Simulation summary

When Ga on Ge's site next to Ga on Ge's site in rutile GeO2 in P42/mnm (charge 0, spin 1, about Cs symmetry, nucleus: O with 3 Ge at 1.89 to 1.90 Å, 4.9 Å from the atom with the most spin, mean of 2 alike) is calculated with DFT-HSE06, the spin-up minus spin-down p occupation in the atom's PAW sphere is 0.027 electrons. We ran DFT-HSE06 on B on Al's site next to Sc on Al's site in wurtzite AlN in P63mc (charge -1, spin 1/2, about C1 symmetry, nucleus: N with 1 B at 1.55 Å, 2 Al at 1.91 to 1.93 Å and 1 Sc at 2.11 Å, 2.11 Å from the atom with the most spin) and found that its spin-up minus spin-down p occupation in the atom's PAW sphere is 0.013 electrons. When the fluorine-gallium pair (F(O)–Ga(Al)) in theta-Al2O3 (charge 0, spin 1/2, on the Al site with 4 O at a mean 1.77 Å and the O site with 3 Al at a mean 1.83 Å, about Cs symmetry, nucleus: O with 1 Ga at 1.89 Å and 3 Al at 1.89 to 1.92 Å, 1.89 Å from the atom with the most spin) is calculated with DFT-HSE06 (remark: this charge is never the stable one), the spin-up minus spin-down p occupation in the atom's PAW sphere is 0.066 electrons. When the calcium-silicon pair (Ca(Hf)–Si(Hf)) in monoclinic HfO2 in #14 (charge -1, spin 1/2, about C1 symmetry, nucleus: O with 1 O at 2.10 Å and 3 Hf at 2.10 to 2.15 Å, 2.1 Å from the atom with the most spin) is calculated with DFT-HSE06 (remark: this charge is never the stable one), the spin-up minus spin-down p occupation in the atom's PAW sphere is 0.407 electrons. When the lanthanum-hydrogen pair (La(Zr)–H(i)) in monoclinic ZrO2 in #14 (charge +1, spin 1/2, about C1 symmetry, nucleus: O with 1 O at 2.10 Å and 4 Zr at 2.22 to 2.45 Å, 2.1 Å from the atom with the most spin) is calculated with DFT-HSE06 (remark: a lower, rearranged state exists), the spin-up minus spin-down p occupation in the atom's PAW sphere is 0.387 electrons. We ran DFT-HSE06 on the nitrogen-silicon pair (N(O)–Si(Hf)) in ZrHfO4 in #7 (polar orthorhombic phase, Hf and Zr in alternate (001) planes, charge +2, spin 1/2, on the O site with 2 Hf and 2 Zr at a mean 2.19 Å, about C1 symmetry, nucleus: O with 1 Si at 1.64 Å, 1 Hf at 2.16 Å and 1 Zr at 2.41 Å, 2.54 Å from the atom with the most spin) and found that its spin-up minus spin-down p occupation in the atom's PAW sphere is 0.013 electrons. When a cobalt-on-yttrium substitution (Co(Y)) in cubic Y2O3 in #206 (charge -2, spin 1, on the Y site with 6 O at a mean 2.28 Å, about C1 symmetry, nucleus: O with 1 Co at 2.09 Å and 3 Y at 2.22 to 2.29 Å, 2.09 Å from the atom with the most spin) is calculated with DFT-HSE06, the spin-up minus spin-down p occupation in the atom's PAW sphere is 0.013 electrons. We ran DFT-HSE06 on the nitrogen-nitrogen pair (N(O)–N(O)) in ZnGaInO4 in #10 (Ga and Zn ordered in rows, charge -1, spin 1/2, on the O site with 2 Ga and 2 Zn at a mean 2.03 Å and the O site with 2 Ga and 2 Zn at a mean 2.03 Å, about C1 symmetry, nucleus: N with 2 Ga at 1.91 to 1.94 Å and 1 Zn at 1.98 Å, part of the defect and with the most spin) and found that its spin-up minus spin-down p occupation in the atom's PAW sphere is 0.546 electrons. When Na on Mg's site next to a vacancy of Mg in MgO in Fm-3m (charge 0, spin 3/2, about Cs symmetry, nucleus: O with 6 Mg at 2.07 to 2.14 Å, 5.83 Å from the atom with the most spin) is calculated with DFT-HSE06, the spin-up minus spin-down p occupation in the atom's PAW sphere is 0.029 electrons. When the nitrogen-silicon pair (N(O)–Si(La)) in A-La2O3 (charge +1, spin 1/2, on the O site with 6 La at a mean 2.73 Å, about Cs symmetry, nucleus: O with 1 Si at 1.65 Å and 3 La at 2.67 to 2.82 Å, 3.15 Å from the atom with the most spin, mean of 2 alike) is calculated with DFT-HSE06 (remark: this charge is never the stable one), the spin-up minus spin-down p occupation in the atom's PAW sphere is 0.011 electrons. When the magnesium-sulfur pair (Mg(Si)–S(O)) in α-quartz SiO2 (charge -1, spin 1/2, about C1 symmetry, nucleus: O with 2 Si at 1.61 to 1.62 Å, 3.17 Å from the atom with the most spin) is calculated with DFT-HSE06, the spin-up minus spin-down p occupation in the atom's PAW sphere is 0.011 electrons. When F on O's site next to P on Si's site in HfSiO4 in I41/amd (charge -1, spin 1/2, about C1 symmetry, nucleus: O with 1 P at 1.70 Å and 2 Hf at 2.11 to 2.16 Å, 1.7 Å from the atom with the most spin) is calculated with DFT-HSE06 (remark: this charge is never the stable one), the spin-up minus spin-down p occupation in the atom's PAW sphere is 0.082 electrons. When a gold-on-tin substitution (Au(Sn)) in tetragonal rutile SnO2 (charge -1, spin 1, about D2h symmetry, nucleus: O with 2 Sn at 2.02 Å and 1 Au at 2.16 Å, 2.16 Å from the atom with the most spin, mean of 4 alike) is calculated with DFT-HSE06 (remark: the ground state is unsure), the spin-up minus spin-down p occupation in the atom's PAW sphere is 0.128 electrons. We ran DFT-HSE06 on the chlorine-nitrogen pair (Cl(O)–N(O)) in monoclinic Ga2O3 (charge +1, spin 1/2, on the O site with 3 Ga at a mean 1.91 Å and the O site with 3 Ga at a mean 1.87 Å, about C1 symmetry, nucleus: O with 3 Ga at 1.84 to 1.97 Å, 2.67 Å from the atom with the most spin) and found that its spin-up minus spin-down p occupation in the atom's PAW sphere is 0.046 electrons. When Be on Ga's site next to a vacancy of N in wurtzite GaN in P63mc (charge +1, spin 1/2, about C3v symmetry, nucleus: N with 4 Ga at 1.91 to 1.97 Å, 1.91 Å from the atom with the most spin, mean of 3 alike) is calculated with DFT-HSE06 (remark: this charge is never the stable one), the spin-up minus spin-down p occupation in the atom's PAW sphere is 0.025 electrons. When the aluminum-beryllium pair (Al(B)–Be(B)) in h-BN (at the measured lattice, charge 0, spin 1/2, about C1 symmetry, nucleus: N with 3 B at 1.43 to 1.47 Å, 2.46 Å from the atom with the most spin) is calculated with DFT-HSE06, the spin-up minus spin-down p occupation in the atom's PAW sphere is 0.019 electrons. We ran DFT-HSE06 on the aluminum-gallium pair (Al(Ti)–Ga(Ti)) in rutile TiO2 (charge -1, spin 1/2, about C1 symmetry, nucleus: Ti with 6 O at 1.82 to 2.19 Å, 2.19 Å from the atom with the most spin) (remark: this charge is never the stable one) and found that its spin-up minus spin-down p occupation in the atom's PAW sphere is -0.002 electrons and its N_d↑ − N_d↓ in the atom's PAW sphere is -0.015 electrons. When Mn on Si's site in Si2N2O in Cmc21 (charge -1, spin 2, about C1 symmetry, nucleus: O with 1 Si at 1.60 Å and 1 Mn at 1.81 Å, 1.81 Å from the atom with the most spin) is calculated with DFT-HSE06, the spin-up minus spin-down p occupation in the atom's PAW sphere is 0.038 electrons.